Crystal; Symmetry; System; Method; Result
RuW2MoC4; Pmm2; -; DFT (PBEsol); "average DOS within approximately ±0.2 eV of the Fermi level 0.376 states/eV per atom; Voigt–Reuss–Hill shear modulus 252.8 GPa; VRH-averaged elastic modulus E 623.5 GPa; Poisson's ratio (Voigt–Reuss–Hill average) 0.233; polycrystalline longitudinal sound velocity 7.583 km/s; polycrystalline transverse sound velocity 4.473 km/s"
VC2; P6/mmm; in the VB2 lattice; DFT (PBEsol); "average DOS within approximately ±0.2 eV of the Fermi level 0.666 states/eV per atom; average Fermi velocity 5.537 10⁵ m/s; highest spin moment of any atom 0.000 μ_B"